Calculated properties

DFT (PBEsol) gives the (100) surface of GdRuSi (P4/nmm) (10.4 Å film) a magnetic moment of 2.43 μB/atom.
r²SCAN+D3(BJ) predicts that the point defect $\mathrm{Si_{Ge}}$ in CaAu$_2$GeS$_2$Se$_2$ (C2) (1 of 4 replaced) has a lattice constant a of 10.70 Å, a lattice constant b of 7.014 Å, a lattice constant c of 6.395 Å, a mean distance from the doped site to its 4 nearest neighbours of 2.225 Å and a change in volume per atom of -0.558 %.